DFT results

electron-impact fragmentation of RuO2Cl2 gas into the cation RuOCl2⁺ and the atomic anion O⁻
functional: CCSD(T)//ωB97X-D3(BJ)
remark: not checked against measurements; some of this molecule's thresholds have a large triples correction
thermochemical onset at 0 K: 12.30 eV

isolated neutral V–Se diatomic system, lowest-lying state found, unrestricted orbitals
functional: scalar-relativistic r2SCAN
spin-squared expectation value ⟨S²⟩ at 2 Å: 3.89

reconstruction of the clean β-phase Ga2O3 (010) face, with 2.9 O removed per nm² and 2 Br put in place of each, reaction O(surface) + 2 HBr(g) → 2 Br(surface) + H2O(g), 1.37 nm^2 surface supercell
functional: rev-vdW-DF2//r2SCAN+rVV10
remark: not checked against measurements; a rebuilt layer, which a real surface needn't reach
average ΔE of reaction over the coverage range from zero to the present coverage: -2.41 eV
mean energy of reaction for raising the coverage from 0.7 per nm² to this value: -2.23 eV

amorphous Al2O3 with 7.2 OH groups per square nanometer and the Mo(C6H6) adsorbate left when Mo(C6H6)2 reacts and C6H6 leaves, reaction Mo(C6H6)* + H2 → Mo(H2)* + C6H6 (with the co-reactant's H-H bond parted), 1.11 nm² slab cell, gas phase at 10 Pa
functional: transition-state theory on r2SCAN+rVV10
remark: not checked against measurements; a higher saddle may lie on the way; a lower path may exist; a spin crossing wasn't calculated; an upper limit; its electronic state is in doubt; one patch of a glass that a learned potential made; the adsorbed product is no minimum; the precursor's own reaction is doubtful; the products lie above the transition state; the slab has a lower form
log10 of net reaction events per site per second at 150 °C, disregarding competing reactions: -4.1
log10 of net reaction events per site per second at 250 °C, disregarding competing reactions: -1.8
log10 of net reaction events per site per second at 350 °C, disregarding competing reactions: -0.4
log10 of net reaction events per site per second at 450 °C, disregarding competing reactions: 0.5

Lu-Ni-Sn compound LuNi4Sn in F-43m, cell and coordinates from the r²SCAN meta-GGA
functional: PBEsol
⟨vF⟩: 2.73 ×10⁵ m/s

β-silicon nitride in P63/m, P substituting for Si (PSi), charge -2, spin 1/2, about C1 symmetry, nucleus: P with 2 N at 1.73 to 1.76 Å, part of the defect and with the most spin
functional: PBEsol on HSE06 geometries
remark: this charge is never the stable one
integrated spin magnetization in the atom's Voronoi volume: 0.523 electrons

gas-phase reaction TiCl(NMe2)3 → Ti(NMe2)3 + Cl
functional: a collision-limit estimate on CCSD(T)//PBE0-D3(BJ)
remark: not checked against measurements
log10 of an upper bound on the high-pressure rate constant in s⁻¹ at 200 °C: -36.7
log10 of an upper bound on the high-pressure rate constant in s⁻¹ at 300 °C: -27.3
log10 of an upper bound on the high-pressure rate constant in s⁻¹ at 400 °C: -20.7

underdense amorphous InGaZnO4 of density 4.75 g/cm³, O atom (bonded to 1 In, 2 Ga and 1 Zn; to 1 In and 2 Ga without the defect; 3.90 Å from the defect) at an O vacancy (charge +2; the missing O was bonded to 2 In and 1 Zn; nearest metals In at 2.2 Å, Zn at 2.3 Å, In at 2.4 Å, Ga at 3.2 Å and In at 3.5 Å)
functional: LAK on r2SCAN geometries
remark: such values missed their lab check; a learned potential made the glass; includes a lasting rearrangement of the glass
electric quadrupole coupling constant C_Q of the O-17 nucleus: 4.44 MHz